First-principles data

[r²SCAN] Ti3TcRh2 intermetallic (P4/mmm, tetragonal): intensity reflection coefficient at 450 nm = 54 %, intensity reflection coefficient at 550 nm = 55 %, intensity reflection coefficient at 633 nm = 54 %, intensity reflection coefficient at 650 nm = 54 %
[r²SCAN] SrPdAl3 (Cmcm): density of states at the Fermi level = 0.28 per eV per atom
[r2SCAN+rVV10] ScPSe2S2 (P-1, triclinic): shear modulus G = 14.3 GPa, elastic modulus (E) = 34.8 GPa, ν = 0.22, density = 3.44 g/cm³, modulus of hydrostatic compression = 17.8 GPa, AU = 3.7
[r²SCAN] Pa8HfS17 (protactinium hafnium sulfide) (C2/m, monoclinic): net spin moment = 0.38 μB/atom